Calculated properties

r²SCAN gives ordered Sn₀.₂₅Si₀.₂₅Ge₀.₅O₂ [P1̄] an average distance from Si to its 6 nearest neighbors of 1.815 Å. r²SCAN gives SiS₂O₆ [P2₁/c] an average distance from Si to its 6 nearest neighbors of 1.778 Å. PBEsol predicts that PtPdNi₂Si₄ [Pm] has an average distance from Si to its 6 nearest neighbors of 2.422 Å. PBE predicts that ordered Sn₀.₅Si₀.₃₇₅Ge₀.₁₂₅O₂ [Pmm2] has an average distance from Si to its 6 nearest neighbors of 1.863 Å.